Within r²SCAN, the Ge_As defect (7-fold site) in CaAs₂ (Pnma) (1 in every 16 substituted) (remark: doubtful) is found to have a total magnetic moment per cell of 0.481 μB and a largest on-site spin moment of 0.074 μB.
The (11-20) surface of La3P2S (P-3m1) (4.2 Å film) was studied in WC, where its vacuum work function equals 2.23 eV.
Within HSE, the (110) face of PtPd₅Ag₄ (P4/mmm) (5.9 Å slab) is found to have a vacuum work function of 4.81 eV.
MgCN2 (P63/mmc) was studied in HSEsol, where its calculated direct band gap equals 5.351 eV.